{"formula": "NiAs-type VP(10-11)", "case": "top layer a half layer of V, then P", "xc": "DFT (r2SCAN)", "Δz of surface V (positive away from the slab center) [Å]": -0.22}
{"formula": "wurtzite GaN", "sg": "P63mc", "case": "(11-20) surface, ending in GaN over GaN", "xc": "DFT (r2SCAN)", "Δz of surface Ga (positive away from the slab center) [Å]": -0.21, "Δz of surface N (positive away from the slab center) [Å]": 0.01}
{"formula": "3C-SiC", "sg": "F-43m", "case": "O on C's site", "xc": "DFT (r2SCAN)", "charge-state transition level (2+/+) referenced to the VBM [eV]": 1.44, "charge-state transition level (+/0) referenced to the VBM [eV]": 1.74}
{"formula": "tetragonal InGaBi2(110)", "sg": "I-42d, No. 122", "case": "top layer Bi, then InGa", "xc": "r2SCAN+rVV10", "mean in-plane tensile surface stress [N/m]": 0.6}
{"formula": "C", "sg": "Fd-3m", "case": "Be on C's site next to P on C's site", "xc": "DFT (r2SCAN)", "minimum energy found with respect to the nearest pair for charge -1 and defect–defect distance 2.52 Å [eV]": -0.45, "minimum energy found with respect to the nearest pair for charge -1 and defect–defect distance 2.95 Å [eV]": 0.13, "minimum energy found with respect to the nearest pair for charge -1 and defect–defect distance 3.56 Å [eV]": 0.49}
{"formula": "α-Sr2Cu(BO3)2(001)", "case": "top layer 2 O, then SrB, from the bulk band edges", "xc": "DFT (r2SCAN)", "IP [eV]": 4.74}
{"formula": "Ba2SiS4", "sg": "Pnma", "case": "(101) surface, ending in 2 S over Ba and S, from the bulk band edges", "xc": "r2SCAN+rVV10", "electron affinity [eV]": 1.68}
{"formula": "cubic Li3AlN2", "sg": "Ia-3, No. 206", "case": "point defect C_N, Wyckoff 24d, x = 0.22, y = 0, z = 0.25", "xc": "r2SCAN with HSE06 band edges", "N_unpaired (q = +3)": 0.00, "N_unpaired (q = +1)": 2, "N_unpaired (q = 0)": 1, "N_unpaired (q = -1)": 0.00}